Computed values

gas-phase reaction Pt(CO)3(PMe3) → Pt(CO)2(PMe3) + CO by PBE0-D3(BJ) (remark: not checked against measurements) -> enthalpy of bond dissociation at 298 K 79.6 kJ mol⁻¹, reaction entropy at 298 K and 1 bar 167 J/(mol K)
single Mo adatom on the Cu(100) surface alloy with 25 at.% Zn in the outermost layer by transition-state theory on r²SCAN+rVV10 (remark: not checked against measurements; the added element's arrangement is assumed; the prefactor is assumed, and may be tenfold off) -> rate per path of the adatom exchange mechanism with a surface-layer atom at 25 °C 0.76 s⁻¹, rate per path of the adatom exchange mechanism with a surface-layer atom at 100 °C 250 s⁻¹, rate per path of the adatom exchange mechanism with a surface-layer atom at 250 °C 190000 s⁻¹, rate per path of the adatom exchange mechanism with a surface-layer atom at 400 °C 7.3e+06 s⁻¹